First-principles data

| Crystal | Space group | Case | Method | Result | experiment |
|---|---|---|---|---|---|
| TiNbAl2 | Cmmm | - | MACE-MPA-0 (machine-learned potential) | frequency of the lowest Γ-point optical mode (negative values denote imaginary frequencies) 118.8 cm^-1 | - |
| trigonal Sr2GeVO6 | P-3m1 | - | DFT (PBEsol) | frequency of the lowest Γ-point optical mode (negative values denote imaginary frequencies) -67.95 cm^-1 | - |
| rhombohedral La2PbTiO6 | R-3 | - | SevenNet-0 (machine-learned potential) | frequency of the lowest Γ-point optical mode (negative values denote imaginary frequencies) 69.02 cm^-1 | - |
| monoclinic ordered CoPtSi0.5Ge0.5 | Pm | - | PET-OMat-S (machine-learned potential) | frequency of the lowest Γ-point optical mode (negative values denote imaginary frequencies) 62.60 cm^-1 | - |
| C | - | sheet, +1.2% biaxial strain in its plane | DFT-LDA | frequency of the lowest Γ-point optical mode (negative values denote imaginary frequencies) 838.7 cm^-1 | - |
| B6P | R-3m | - | DFT (PBE) | frequency of the lowest Γ-point optical mode (negative values denote imaginary frequencies) 328.6 cm^-1; one-third of the trace of the high-frequency dielectric tensor 7.540; isotropically averaged refractive index n(λ → ∞) 2.746; birefringence Δn (n_e − n_o) -0.002 | refractive index 2.8 (at 589 nm, in the basal plane, 300 K) |
| tetragonal Pb2CGe | P-4m2 | - | DFT-LDA | frequency of the lowest Γ-point optical mode (negative values denote imaginary frequencies) 40.80 cm^-1 | - |
| In3AsSb2 | I-4m2 | - | r2SCAN meta-GGA | frequency of the lowest Γ-point optical mode (negative values denote imaginary frequencies) 40.76 cm^-1 | - |